First-principles data

Q: What does RPBE give for the (11-26)[1-100] symmetric tilt grain boundary in hcp Zr (remark: not checked against measurements; a lower structure may exist; the work of separation may be too high; may not be converged; may depend on the cell's size)?
A: The interfacial work of separation is 2.81 J m-2.

Q: What does PBEsol give for the (221) twin boundary of MnP-structured NiSi (remark: not checked against measurements; a lower structure may exist; the cut leaves faces that lie above the crystal's plain ones)?
A: The interfacial work of separation is 3.14 J m-2.

Task: estimate the RPBE result for the Σ17 (410)[001] symmetric tilt grain boundary in CsCl-type RuAl (remark: not checked against measurements; a lower structure may exist).
Answer: interfacial work of separation 3.19 J m-2

Q: What does r2SCAN give for a Σ33 symmetric tilt boundary with boundary plane (714) and tilt axis [11$\bar{2}$] in CsCl-structured NiAl (remark: not checked against measurements)?
A: The interfacial work of separation is 3.04 J m-2.

Q: What does PBEsol give for the Σ73 (11 -3 4)[11-2] symmetric tilt grain boundary in bcc Ta (remark: not checked against measurements; a lower structure may exist; may depend on the cell's size)?
A: The interfacial work of separation is 4.57 J m-2.

Q: What does r2SCAN give for the fcc Rh(111) / 12.4 N atoms per nm² / fcc Rh(111) junction (listed from the bottom up, close-packed rows parallel, the two leads twinned) (remark: this method missed its lab check; an idealized interface; it has moments that may be an artifact)?
A: The W$_{sep}$ at the weakest cut is 1.98 J m-2.

Q: What does PBEsol give for the bcc tungsten (110) junction containing 15.8 oxygen atoms per square nanometre at the interface (listed from the bottom up, close-packed rows parallel) (remark: the same calculation in r2SCAN missed its lab check; an idealized interface)?
A: The W$_{sep}$ at the weakest cut is 1.19 J m-2.

Q: What does r2SCAN give for the (10-13)[1-210] symmetric tilt grain boundary in AlB2-type TiB2 (remark: not checked against measurements)?
A: The interfacial work of separation is 5.28 J m-2.